DFT results

According to PET-OMat-S (machine-learned potential), Si$_{3}$GeSn$_{2}$ (space group P3m1) has a volume of 25.9 Å³ per atom.
According to SevenNet-l3i5 (machine-learned potential), ordered YSc$_{0.5}$In$_{0.5}$N$_{2}$ (space group R$\bar{3}$m) has a volume of 13.5 Å³ per atom.
At the PBE+D3(BJ) level, monoclinic indium(II) selenide shows a volume of 25.8 Å³ per atom.
According to MACE-MPA-0 (machine-learned potential), ordered Ba$_{0.5}$Ca$_{0.5}$Al$_{2}$Ga$_{2}$ (space group Cmmm) has a volume of 21.6 Å³ per atom.